transition-state theory on ωB97M-V//r²SCAN+rVV10 predicts that the reaction [C5H9O2]* + Hf(NMe2)4 → NMe2* + [C5H9O2]Hf(NMe2)3* (Hf(NMe2)4 = tetrakis(dimethylamido)hafnium) at a full inhibitor layer of pivalic acid (bound by tBuCOOH + OH* → C5H9O2* + H2O; 3.3 per nm²), less one molecule per cell, on non-crystalline HfO2 with 6.7 surface OH groups per square nanometer (1.19 nm² cell, gas at 10 Pa) (remark: not checked against measurements; from a constrained structure, not a true saddle; in the adsorbed product the ligand only bridges to the surface; one patch of a glass that a learned potential made; the product can fall back, so it assumes a further step that takes 1 s; with estimated vibrations) has a lg(r_net / s⁻¹) per site, competing pathways excluded, T = 150 °C of -14.0, a lg(r_net / s⁻¹) per site, competing pathways excluded, T = 250 °C of -15.3 and a lg(r_net / s⁻¹) per site, competing pathways excluded, T = 350 °C of -16.2.

transition-state theory on rev-vdW-DF2//r²SCAN+rVV10 predicts that the reaction [C4H7O]* + HfI4 → I* + [C4H7O]HfI3* at a full inhibitor layer of butanal (bound by butanal → C4H7O* + ½ H2; 3.8 per nm²) on bare Ru(0001) (1.57 nm² cell, gas at 10 Pa) (remark: not checked against measurements; from a constrained structure, not a true saddle; the product can fall back, so it assumes a further step that takes 1 s; the top may be a constrained point on the way into the layer; with estimated vibrations) has a lg(r_net / s⁻¹) per site, competing pathways excluded, T = 150 °C of -0.8, a lg(r_net / s⁻¹) per site, competing pathways excluded, T = 250 °C of -1.3 and a lg(r_net / s⁻¹) per site, competing pathways excluded, T = 350 °C of -3.1.

transition-state theory on HSE06-D3(BJ)//r²SCAN+rVV10 predicts that the reaction Si-H* + MoO2Cl2 → Si-(MoO2Cl2·H)* on hydrogen-terminated silicon (110) surface with one H atom on each topmost Si (1.25 nm² cell, gas at 10 Pa) (remark: r2SCAN+rVV10 missed its lab check on sticking probabilities; the product can fall back, so it assumes a further step that takes 1 s; with estimated vibrations) has a lg(r_net / s⁻¹) per site, competing pathways excluded, T = 150 °C of -5.5, a lg(r_net / s⁻¹) per site, competing pathways excluded, T = 250 °C of -6.9, a lg(r_net / s⁻¹) per site, competing pathways excluded, T = 350 °C of -8.0 and a lg(r_net / s⁻¹) per site, competing pathways excluded, T = 450 °C of -8.7.

transition-state theory on HSE06-D3(BJ)//r²SCAN+rVV10 gives the reaction [C5HF6O2]* + HfCl4 → Cl* + [C5HF6O2]HfCl3 at a full inhibitor layer of hexafluoroacetylacetone (enol) (bound by Hhfac + NH2* → C5HO2F6* + NH3; 1.7 per nm²), less one molecule per cell, on amorphous Si3N4 surface with 4.3 NH2 nm⁻² and 4.3 NH nm⁻² (1.16 nm² cell, gas at 10 Pa) (remark: not checked against measurements; from a constrained structure, not a true saddle; its edge-sharing tetrahedra may be unusually reactive; one patch of a glass that a learned potential made; other bonds change too; the slab has a lower form; with estimated vibrations) a lg(r_net / s⁻¹) per site, competing pathways excluded, T = 150 °C of -12.7, a lg(r_net / s⁻¹) per site, competing pathways excluded, T = 250 °C of -7.8 and a lg(r_net / s⁻¹) per site, competing pathways excluded, T = 350 °C of -4.4.

transition-state theory on optB88-vdW//r²SCAN+rVV10 predicts that the reaction [C2H6N]* + Mo(PhEt)2 → [C2H6N]Mo(PhEt)* + PhEt (Mo(PhEt)2 = bis(ethylbenzene)molybdenum) at a full inhibitor layer of bis(dimethylamino)dimethylsilane (bound by SiMe2(NMe2)2 → SiC4H12N* + C2H6N*; 1.1 per nm²) on bare TiN(100) (1.78 nm² cell, gas at 10 Pa) (remark: not checked against measurements; a structure isn't fully relaxed; from a constrained structure, not a true saddle; the true top may be higher; with estimated vibrations) has a lg(r_net / s⁻¹) per site, competing pathways excluded, T = 150 °C of -15.6, a lg(r_net / s⁻¹) per site, competing pathways excluded, T = 250 °C of -13.0 and a lg(r_net / s⁻¹) per site, competing pathways excluded, T = 350 °C of -11.2.

transition-state theory on HSE06-D3(BJ)//r²SCAN+rVV10 predicts that the reaction O-H* + EtI → O-C2H5* + HI (EtI = iodoethane) on methyl-terminated amorphous SiO2 with residual OH (2.8 Si-CH3 and 1.4 OH per nm²), a model of SiOCH (1.45 nm² cell, gas at 10 Pa) (remark: r2SCAN+rVV10 missed its lab check on sticking probabilities; one patch of a glass that a learned potential made; the slab may have a lower form) has a lg(r_net / s⁻¹) per site, competing pathways excluded, T = 150 °C of -19.3, a lg(r_net / s⁻¹) per site, competing pathways excluded, T = 250 °C of -15.5, a lg(r_net / s⁻¹) per site, competing pathways excluded, T = 350 °C of -12.9 and a lg(r_net / s⁻¹) per site, competing pathways excluded, T = 450 °C of -11.0.

transition-state theory on rev-vdW-DF2//r²SCAN+rVV10 gives the reaction Mo(CO)6 → Mo(CO)5* + CO at a full inhibitor layer of hexafluoroacetylacetone (enol) (bound by Hhfac + OH* → C5HO2F6* + H2O; 2.7 per nm²), less one molecule per cell, on amorphous Al2O3 with 7.2 OH per nm² (1.11 nm² cell, gas at 10 Pa) (remark: not checked against measurements; an unconfirmed saddle; one patch of a glass that a learned potential made; the slab has a lower form; with estimated vibrations) a lg(r_net / s⁻¹) per site, competing pathways excluded, T = 150 °C of -22.3, a lg(r_net / s⁻¹) per site, competing pathways excluded, T = 250 °C of -18.1 and a lg(r_net / s⁻¹) per site, competing pathways excluded, T = 350 °C of -15.2.

transition-state theory on rev-vdW-DF2//r²SCAN+rVV10 gives the reaction AlEt3 → AlEt2* + Et* (AlEt3 = triethylaluminium) at a full inhibitor layer of (dimethylamino)trimethylsilane (bound by SiMe3(NMe2) → SiC5H14N* + ½ H2; 2.0 per nm²), less one molecule per cell, on Mo (110), bare (1.54 nm² cell, gas at 10 Pa) (remark: not checked against measurements; the product can fall back, so it assumes a further step that takes 1 s; with estimated vibrations) a lg(r_net / s⁻¹) per site, competing pathways excluded, T = 150 °C of 4.2, a lg(r_net / s⁻¹) per site, competing pathways excluded, T = 250 °C of 3.8 and a lg(r_net / s⁻¹) per site, competing pathways excluded, T = 350 °C of 3.3.